NiRh3Ir (P-1) | DFT (r2SCAN) | Ni 3d PDOS at E$_{F}$ (states/eV/Ni atom): 1.32 | Rh 4d PDOS at E$_{F}$ (states/eV/Rh atom): 1.17 | Ir 5d PDOS at E$_{F}$ (states/eV/Ir atom): 1.05
ZrSnSe2 (R-3m) | r2SCAN+rVV10 | Zr 4d PDOS at E$_{F}$ (states/eV/Zr atom): 1.01 | Sn 5s PDOS at E$_{F}$ (states/eV/Sn atom): 0.066 | Sn 5p PDOS at E$_{F}$ (states/eV/Sn atom): 0.56 | Se 4p PDOS at E$_{F}$ (states/eV/Se atom): 0.11
BaBiSr (F$\bar{4}$3m, cubic) | r2SCAN+rVV10 | Ba 5d PDOS at E$_{F}$ (states/eV/Ba atom): 0.71 | Sr 4d PDOS at E$_{F}$ (states/eV/Sr atom): 0.61 | Bi 6s PDOS at E$_{F}$ (states/eV/Bi atom): 0.034 | Bi 6p PDOS at E$_{F}$ (states/eV/Bi atom): 0.075
BiCoO$_{6}$Rh (P312, trigonal) | r2SCAN+U | Bi 6s PDOS at E$_{F}$ (states/eV/Bi atom): 0.13 | Bi 6p PDOS at E$_{F}$ (states/eV/Bi atom): 0.040 | Co 3d PDOS at E$_{F}$ (states/eV/Co atom): 0.25 | Rh 4d PDOS at E$_{F}$ (states/eV/Rh atom): 1.11 | O 2p PDOS at E$_{F}$ (states/eV/O atom): 0.27
AuSnTi$_{2}$ (P4/mmm, tetragonal) | DFT (r2SCAN) | Ti 3d PDOS at E$_{F}$ (states/eV/Ti atom): 0.52 | Au 5d PDOS at E$_{F}$ (states/eV/Au atom): 0.076 | Sn 5s PDOS at E$_{F}$ (states/eV/Sn atom): 0.002 | Sn 5p PDOS at E$_{F}$ (states/eV/Sn atom): 0.072
AuPtTi$_{2}$ (P4/mmm, tetragonal) | DFT (r2SCAN) | Ti 3d PDOS at E$_{F}$ (states/eV/Ti atom): 1.00 | Pt 5d PDOS at E$_{F}$ (states/eV/Pt atom): 0.29 | Au 5d PDOS at E$_{F}$ (states/eV/Au atom): 0.15
Sb$_{2}$Zn$_{3}$ (P$\bar{4}$2$_{1}$m, tetragonal) | DFT (r2SCAN) | Zn 3d PDOS at E$_{F}$ (states/eV/Zn atom): 0.002 | Sb 5s PDOS at E$_{F}$ (states/eV/Sb atom): 0.002 | Sb 5p PDOS at E$_{F}$ (states/eV/Sb atom): 0.064
Ca3Sc2TaN6 (C2/m) | DFT (r2SCAN) | Ca 3d PDOS at E$_{F}$ (states/eV/Ca atom): 0.12 | Sc 3d PDOS at E$_{F}$ (states/eV/Sc atom): 0.068 | Ta 5d PDOS at E$_{F}$ (states/eV/Ta atom): 0.051 | N 2p PDOS at E$_{F}$ (states/eV/N atom): 0.66
Cr$_{2}$NRh (R3m, rhombohedral) | DFT (r2SCAN) | Cr 3d PDOS at E$_{F}$ (states/eV/Cr atom): 0.60 | Rh 4d PDOS at E$_{F}$ (states/eV/Rh atom): 0.74 | N 2p PDOS at E$_{F}$ (states/eV/N atom): 0.13
Au$_{5}$La$_{2}$Pd$_{5}$ (Pmmm, orthorhombic) | DFT (r2SCAN) | La 5d PDOS at E$_{F}$ (states/eV/La atom): 0.47 | La 4f PDOS at E$_{F}$ (states/eV/La atom): 0.058 | Pd 4d PDOS at E$_{F}$ (states/eV/Pd atom): 0.12 | Au 5d PDOS at E$_{F}$ (states/eV/Au atom): 0.069
B$_{2}$CRh$_{2}$Y (I4/mmm, tetragonal) | DFT (r2SCAN) | Y 4d PDOS at E$_{F}$ (states/eV/Y atom): 0.24 | Rh 4d PDOS at E$_{F}$ (states/eV/Rh atom): 0.53 | B 2p PDOS at E$_{F}$ (states/eV/B atom): 0.14 | C 2p PDOS at E$_{F}$ (states/eV/C atom): 0.28
YSc2MgGa4 (R-3m) | DFT (r2SCAN) | Y 4d PDOS at E$_{F}$ (states/eV/Y atom): 0.64 | Sc 3d PDOS at E$_{F}$ (states/eV/Sc atom): 0.80 | Ga 4s PDOS at E$_{F}$ (states/eV/Ga atom): 0.060 | Ga 4p PDOS at E$_{F}$ (states/eV/Ga atom): 0.29
IrY$_{8}$Zn$_{2}$ (C2/m, monoclinic) | DFT (r2SCAN) | Y 4d PDOS at E$_{F}$ (states/eV/Y atom): 0.60 | Ir 5d PDOS at E$_{F}$ (states/eV/Ir atom): 0.20 | Zn 3d PDOS at E$_{F}$ (states/eV/Zn atom): 0.012
Ca$_{2}$CuGa$_{4}$Ni$_{3}$ (P$\bar{4}$m2, tetragonal) | DFT (r2SCAN) | Ca 3d PDOS at E$_{F}$ (states/eV/Ca atom): 0.38 | Ni 3d PDOS at E$_{F}$ (states/eV/Ni atom): 0.56 | Cu 3d PDOS at E$_{F}$ (states/eV/Cu atom): 0.11 | Ga 4s PDOS at E$_{F}$ (states/eV/Ga atom): 0.067 | Ga 4p PDOS at E$_{F}$ (states/eV/Ga atom): 0.47
IrLa$_{6}$P$_{2}$S$_{3}$ (C2/m, monoclinic) | r2SCAN+rVV10 | La 5d PDOS at E$_{F}$ (states/eV/La atom): 0.69 | La 4f PDOS at E$_{F}$ (states/eV/La atom): 0.073 | Ir 5d PDOS at E$_{F}$ (states/eV/Ir atom): 0.18 | P 3p PDOS at E$_{F}$ (states/eV/P atom): 0.073 | S 3p PDOS at E$_{F}$ (states/eV/S atom): 0.045
FePd (P4/nmm, tetragonal) | DFT (r2SCAN) | Fe 3d PDOS at E$_{F}$ (states/eV/Fe atom): 0.72 | Pd 4d PDOS at E$_{F}$ (states/eV/Pd atom): 0.29
Ag$_{2}$CaY (P4/mmm, tetragonal) | DFT (r2SCAN) | Ca 3d PDOS at E$_{F}$ (states/eV/Ca atom): 0.57 | Y 4d PDOS at E$_{F}$ (states/eV/Y atom): 1.04 | Ag 4d PDOS at E$_{F}$ (states/eV/Ag atom): 0.054
Hf2TiIn (P4/mmm) | DFT (r2SCAN) | Hf 5d PDOS at E$_{F}$ (states/eV/Hf atom): 0.39 | Ti 3d PDOS at E$_{F}$ (states/eV/Ti atom): 0.42 | In 5s PDOS at E$_{F}$ (states/eV/In atom): 0.014 | In 5p PDOS at E$_{F}$ (states/eV/In atom): 0.092
Br$_{9}$Cs$_{3}$LiPu$_{2}$ (P$\bar{3}$m1, trigonal) | r2SCAN+U | Pu 6d PDOS at E$_{F}$ (states/eV/Pu atom): 0.021 | Pu 5f PDOS at E$_{F}$ (states/eV/Pu atom): 3.08 | Br 4p PDOS at E$_{F}$ (states/eV/Br atom): 0.027
La4GaSbN (Cmcm) | r2SCAN+rVV10 | N 2p PDOS at E$_{F}$ (states/eV/N atom): 0.063
Ag3Sc2GeSe6 (C2/m) | DFT (r2SCAN) | Ag 4d PDOS at E$_{F}$ (states/eV/Ag atom): 0.082 | Sc 3d PDOS at E$_{F}$ (states/eV/Sc atom): 0.14 | Ge 4s PDOS at E$_{F}$ (states/eV/Ge atom): 0.42 | Ge 4p PDOS at E$_{F}$ (states/eV/Ge atom): 0.040 | Se 4p PDOS at E$_{F}$ (states/eV/Se atom): 0.23
Mg$_{3}$Pt$_{2}$Zn$_{4}$ (P$\bar{3}$m1, trigonal) | DFT (r2SCAN) | Pt 5d PDOS at E$_{F}$ (states/eV/Pt atom): 0.16 | Zn 3d PDOS at E$_{F}$ (states/eV/Zn atom): 0.005
Ga$_{2}$MgRh$_{2}$Sc (P$\bar{3}$m1, trigonal) | DFT (r2SCAN) | Sc 3d PDOS at E$_{F}$ (states/eV/Sc atom): 0.39 | Rh 4d PDOS at E$_{F}$ (states/eV/Rh atom): 0.25 | Ga 4s PDOS at E$_{F}$ (states/eV/Ga atom): 0.041 | Ga 4p PDOS at E$_{F}$ (states/eV/Ga atom): 0.19
Cr3PtN (P-4m2) | DFT (r2SCAN) | Cr 3d PDOS at E$_{F}$ (states/eV/Cr atom): 0.85 | Pt 5d PDOS at E$_{F}$ (states/eV/Pt atom): 0.32 | N 2p PDOS at E$_{F}$ (states/eV/N atom): 0.25